Calculated properties

Task: estimate the r²SCAN result for Hg2 S3 Te1 Zn2(11-20) (#156) (4.0 Å slab).
Answer: electron affinity 3.6 eV

Q: What does GGA-PBEsol give for the (001) surface of BaCu2Se2 (Pnma) (10.6 Å film) (remark: doubtful: this method may have relaxed the cell to another structure than the given one)?
A: The electron affinity is 2.2 eV.

Q: What does vdW-DF3-opt1 give for a (010)-oriented film of Hg1 Mg1 S2 (slab thickness of about 9 Å, indexed in the ordered cell, Hg atoms nearest the surface replaced with Zn)?
A: The electron affinity is 4.4 eV.

Task: estimate the DFT-LDA result for Bi1 Sc1 Se3(010) (#11) (7.9 Å slab).
Answer: electron affinity 4.4 eV